Within r2SCAN, CaIn$_7$ [Fm$\bar{3}$m] is found to have a colour CIELAB (L*) of 95, a colour CIELAB (a*) of 1, a colour CIELAB (b*) of 1 and a colour CIELAB (C*) of 1.
Within r2SCAN, Pd4PtCu3 [Pmma] is found to have a colour CIELAB (L*) of 84, a colour CIELAB (a*) of 0.00, a colour CIELAB (b*) of 3 and a colour CIELAB (C*) of 3.
Within r2SCAN, SrRh$_5$P$_3$ [Cmcm] is found to have a colour CIELAB (L*) of 78, a colour CIELAB (a*) of -1, a colour CIELAB (b*) of 3 and a colour CIELAB (C*) of 3.
Within r2SCAN, Ni$_5$Cu$_6$Zn [Cmmm] is found to have a colour CIELAB (L*) of 82, a colour CIELAB (a*) of 1, a colour CIELAB (b*) of 4 and a colour CIELAB (C*) of 5.
Within r2SCAN, PdAu3 [I4/mmm] is found to have a colour CIELAB (L*) of 79, a colour CIELAB (a*) of 1, a colour CIELAB (b*) of 2 and a colour CIELAB (C*) of 2.
Within r2SCAN+rVV10, La2CoGaBi [P4/mmm] is found to have a colour CIELAB (L*) of 76, a colour CIELAB (a*) of 2, a colour CIELAB (b*) of 1 and a colour CIELAB (C*) of 2.
Within r2SCAN, Y$_4$Pd$_{15}$In [P4/mmm] is found to have a colour CIELAB (L*) of 77, a colour CIELAB (a*) of -1, a colour CIELAB (b*) of -6 and a colour CIELAB (C*) of 6.
Within r2SCAN, Ga$_4$As$_3$N [P$\bar{4}$3m] is found to have a colour CIELAB (L*) of 61, a colour CIELAB (a*) of 1, a colour CIELAB (b*) of -7 and a colour CIELAB (C*) of 7.
Within r2SCAN, Sr$_2$MgGa$_3$Al$_4$ [P$\bar{4}$m2] is found to have a colour CIELAB (L*) of 81, a colour CIELAB (a*) of 2, a colour CIELAB (b*) of -2 and a colour CIELAB (C*) of 3.
CuMgIn2Te4 [I-42m] was studied in r2SCAN+rVV10, where its colour CIELAB (L*) equals 60, its colour CIELAB (a*) equals -1, its colour CIELAB (b*) equals 1 and its colour CIELAB (C*) equals 1.
Ba2MgAg7 [P-4m2] was studied in r2SCAN, where its colour CIELAB (L*) equals 86, its colour CIELAB (a*) equals 0.00, its colour CIELAB (b*) equals 0.00 and its colour CIELAB (C*) equals 0.00.
Within r2SCAN, LaY2Pt4 [Immm] is found to have a colour CIELAB (L*) of 73, a colour CIELAB (a*) of -1, a colour CIELAB (b*) of -5 and a colour CIELAB (C*) of 5.
Within r2SCAN, YHfPd$_4$Al$_2$ [P$\bar{6}$m2] is found to have a colour CIELAB (L*) of 67, a colour CIELAB (a*) of 19, a colour CIELAB (b*) of -7 and a colour CIELAB (C*) of 20.
Within r2SCAN, CaPtZnSi2 [I-4m2] is found to have a colour CIELAB (L*) of 69, a colour CIELAB (a*) of -2, a colour CIELAB (b*) of -7 and a colour CIELAB (C*) of 7.
Within r2SCAN, SrLaAgZn [F$\bar{4}$3m] is found to have a colour CIELAB (L*) of 82, a colour CIELAB (a*) of -15, a colour CIELAB (b*) of 20 and a colour CIELAB (C*) of 25.
Y$_3$ZrO [Pm$\bar{3}$m] was studied in r2SCAN, where its colour CIELAB (L*) equals 76, its colour CIELAB (a*) equals 4, its colour CIELAB (b*) equals 2 and its colour CIELAB (C*) equals 5.
Within r2SCAN, TiCrRuGa [F-43m] is found to have a colour CIELAB (L*) of 76, a colour CIELAB (a*) of 5, a colour CIELAB (b*) of -2 and a colour CIELAB (C*) of 5.
Within r2SCAN, Ta$_2$Nb$_3$W$_3$ [Immm] is found to have a colour CIELAB (L*) of 79, a colour CIELAB (a*) of 1, a colour CIELAB (b*) of 2 and a colour CIELAB (C*) of 2.
HfTiFe$_2$ [Fm$\bar{3}$m] was studied in r2SCAN, where its colour CIELAB (L*) equals 80, its colour CIELAB (a*) equals 2, its colour CIELAB (b*) equals -1 and its colour CIELAB (C*) equals 2.
Y$_6$GeSi$_2$Te$_3$ [C2/m] was studied in r2SCAN+rVV10, where its colour CIELAB (L*) equals 66, its colour CIELAB (a*) equals 2, its colour CIELAB (b*) equals 3 and its colour CIELAB (C*) equals 4.
Sr$_2$Cu$_3$AuAl$_4$ [P$\bar{4}$m2] was studied in r2SCAN, where its colour CIELAB (L*) equals 86, its colour CIELAB (a*) equals 2, its colour CIELAB (b*) equals 5 and its colour CIELAB (C*) equals 5.
Hf$_6$RhTe$_2$ [P$\bar{6}$2m] was studied in r2SCAN, where its colour CIELAB (L*) equals 78, its colour CIELAB (a*) equals 0.00, its colour CIELAB (b*) equals 2 and its colour CIELAB (C*) equals 2.
Within r2SCAN, YRh3 [R-3m] is found to have a colour CIELAB (L*) of 84, a colour CIELAB (a*) of 1, a colour CIELAB (b*) of 4 and a colour CIELAB (C*) of 4.
La$_6$Mg$_2$CO [Fm$\bar{3}$m] was studied in r2SCAN, where its colour CIELAB (L*) equals 80, its colour CIELAB (a*) equals -2, its colour CIELAB (b*) equals 7 and its colour CIELAB (C*) equals 7.
Ca$_8$Zn$_2$Al [Immm] was studied in r2SCAN, where its colour CIELAB (L*) equals 81, its colour CIELAB (a*) equals 5, its colour CIELAB (b*) equals 5 and its colour CIELAB (C*) equals 7.
Rh$_2$PdInB [P4/mmm] was studied in r2SCAN, where its colour CIELAB (L*) equals 79, its colour CIELAB (a*) equals 0.00, its colour CIELAB (b*) equals -3 and its colour CIELAB (C*) equals 3.
Within r2SCAN, SrPd$_3$Cu$_2$ [P6/mmm] is found to have a colour CIELAB (L*) of 81, a colour CIELAB (a*) of 1, a colour CIELAB (b*) of 1 and a colour CIELAB (C*) of 2.
Within r2SCAN, inverse Heusler Fe$_2$RhGe is found to have a colour CIELAB (L*) of 80, a colour CIELAB (a*) of 2, a colour CIELAB (b*) of 13 and a colour CIELAB (C*) of 13.
CoIrCuGe [F$\bar{4}$3m] was studied in r2SCAN, where its colour CIELAB (L*) equals 78, its colour CIELAB (a*) equals -2, its colour CIELAB (b*) equals 5 and its colour CIELAB (C*) equals 5.
Within r2SCAN, Y$_5$Mg [P4/mmm] is found to have a colour CIELAB (L*) of 76, a colour CIELAB (a*) of -1, a colour CIELAB (b*) of 1 and a colour CIELAB (C*) of 2.
Within r2SCAN, Y$_3$InO [C2/c] is found to have a colour CIELAB (L*) of 73, a colour CIELAB (a*) of 1, a colour CIELAB (b*) of -2 and a colour CIELAB (C*) of 2.
Within r2SCAN, La$_2$Ga$_3$Ge$_4$ [Cmce] is found to have a colour CIELAB (L*) of 84, a colour CIELAB (a*) of 0.00, a colour CIELAB (b*) of 0.00 and a colour CIELAB (C*) of 0.00.